Compound & Symmetry & System & Method & Remark & Result \\
\hline
interstitially incorporated Si in amorphous Ta$_{36}$Si$_{14}$N$_{50}$ & - & initially placed in the largest voids and relaxed, averaged over sites & PBEsol on r2SCAN geometries & not checked against measurements; a learned potential made the glass; the glass settled further at some sites & insertion energy relative to bulk Si 0.23 eV \\
(112) surface of tetragonal (P42/nmc) Hf0.5Zr0.5O2 & - & indexed on the primitive cell, with water at a chemical potential of -1.5 eV from a free molecule's energy at 0 K, lowest termination found & r2SCAN+rVV10 & not checked against measurements & water coverage 2.7 H2O per nm² \\
O interstitial in amorphous In-Ga-Zn-O (In:Ga:Zn = 5:1:6) & - & at a site where it rests at charge 0 as a peroxide ion, with O bonded to Zn at 2.15 Å, In at 2.26 Å, Zn at 2.45 Å, and O bonded to Zn at 2.01 Å, In at 2.23 Å, Ga at 2.32 Å & HSE06 & a learned potential made the glass; not checked against measurements, and a related check on crystals missed; one site in one model & ε(0/2-) − E$_{v}$ 1.68 eV \\
Ni_Mo defect 0.6 Å beneath the Si-terminated (110) surface of Mo$_{3}$Si & - & - & BEEF-vdW on rescaled rev-vdW-DF2 geometries & the same calculation in rev-vdW-DF2 missed its lab check on pure metals & substitution energy E$_{sub}$ (Ni from FM bulk Ni, Mo to bulk Mo) 0.43 eV; energy of the impurity at this site relative to the same kind of site 4.1 Å deep (negative means more stable here) -0.69 eV \\
O-covered Ir(111) (0.25 ML, fcc sites, 2×2) & - & surface Ir atom (bonded to 9 Ir, and to O of the adsorbate; 1.2 Å below the adsorbate-free surface's top heavy atom) beside intact adsorbed AlMe2(OiPr), θ = 0.98 nm⁻² & r2SCAN ΔSCF on r2SCAN+rVV10 geometries & its lab check passed, but had no case like this; at best metastable, as a reacted form is lower & Ir 4f7/2 BE (vs. E$_{F}$, one-point calibration to experiment) 60.54 eV; Ir 4f7/2 BE shift from the substrate signal -0.27 eV; initial-state contribution to the substrate-referenced iridium 4f7/2 binding-energy shift -0.31 eV; final-state component of the Ir 4f7/2 CLS (referenced to the substrate line) 0.04 eV \\
bare silicon (001) wafer surface, 2×1 reconstructed & - & reaction SiH2Cl2(g) → SiHCl2* + H* (dissociative adsorption) at the two atoms of one dimer (bare Si and bare Si), periodic surface cell, 2.36 nm² & RPBE//r2SCAN+rVV10 & r2SCAN+rVV10 missed its lab check on barriers & activation energy from the adsorbed state 0.24 eV; apparent activation energy (TS relative to the separated reactants) 0.35 eV; backward reaction barrier 2.00 eV; overall energy barrier (largest rise from any state to a later one) 0.35 eV \\
monoclinic indium gallium zinc oxide & P2/m, #10 & F–Li defect pair (FO–LiZn), Ga and Zn arranged in ordered rows, +1 charge state, spin-1/2 center, at the O site bonded to 3 In and 1 Zn (average bond length 2.12 Å), point group close to Cs & HSE06 & - & total spin population on the F atoms 0.00 electrons; total spin population on the Ga atoms -0.02 electrons; total spin population on the In atoms 0.00 electrons; total spin population on the Li atoms 0.00 electrons; total spin population on the O atoms 1.01 electrons; total spin population on the Zn atoms 0.01 electrons \\
atomic H adsorbed on bare β-Ga$_{2}$O$_{3}$(010) & - & θ = 0.73 nm⁻² & r2SCAN+rVV10 & a self-trapped state could be lower; the gap nearly closes, so it's sensitive to the cell and method; the surface is metastable, as it has a lower form & minimum H-O distance between adsorbate H and surface O 1.05 angstrom \\